Al(C2H5)2Cl adsorbed on Al/Sc-terminated Al3Sc(111) | rev-vdW-DF2 (remark: this method missed its lab check) | adsorption energy (negative if bound): -1.69 eV | formation energy (against Al(s), CH4(g), HCl(g) and H2(g)): 0.03 eV
SF4 on Si(111) terminated by one H atom per surface Si atom, molecular adsorbate, areal density 0.87 nm⁻² | r2SCAN+rVV10 (remark: not checked against measurements) | adsorption energy (negative if bound): -0.20 eV
Mo(N(CH3)2)4 adsorbed on Si-terminated tetragonal MoSi2(112) | optB88-vdW//rev-vdW-DF2 (remark: the same calculation in rev-vdW-DF2 missed its lab check; some starts fell apart, so it may be short-lived) | adsorption energy (negative if bound): -1.84 eV | formation energy (against Mo(s), CH4(g), NH3(g) and H2(g)): 6.99 eV
BH3 adsorbate on non-crystalline Al2O3 with an areal density of 7.2 OH groups per nm², molecular adsorbate, areal density 0.90 nm⁻² | r2SCAN+rVV10 (remark: not checked against measurements; one small patch, and a learned potential made the glass; counts from the monomer, though the vapour can be largely dimers; the surface is metastable, as it has a lower form; a bond of the surface opens) | adsorption energy (negative if bound): -1.72 eV
Ru(C6H6)(tmm) adsorbed on Ru(0001), tmm: trimethylenemethane | rev-vdW-DF2 (remark: this method missed its lab check) | adsorption energy (negative if bound): -1.74 eV | formation energy (against Ru(s), CH4(g) and H2(g)): 10.52 eV
CpH adsorbed on Al-terminated θ-CuAl2(001) | optB88-vdW//rev-vdW-DF2 (remark: the same calculation in rev-vdW-DF2 missed its lab check) | adsorption energy (negative if bound): -1.57 eV | formation energy (against CH4(g) and H2(g)): 4.40 eV
InMe3 adsorbed on amorphous SiO2 with 4.1 Si-CH3 per nm², molecular adsorbate, areal density 0.69 nm⁻² | ωB97M-V//r2SCAN+rVV10 (remark: not checked against measurements; one small patch, and a learned potential made the glass; at best metastable, as a reacted form is lower in r2SCAN+rVV10) | adsorption energy (negative if bound): -0.74 eV
aniline adsorbed on bare Al(111), coverage 0.91 per nm², intact | rev-vdW-DF2 (remark: the same calculation in r2SCAN+rVV10 missed its lab check) | adsorption energy (negative if bound): -0.89 eV